Calculated properties

crystal  space group  case  theory  mean E_surf [J m⁻²]  directionally averaged mean tensile surface stress f [N/m]
ZrPbO3 (100)  Amm2, No. 38  PbO termination above ZrO2 and, on the other side, ZrO2 termination above PbO  r2SCAN meta-GGA  0.92  1.3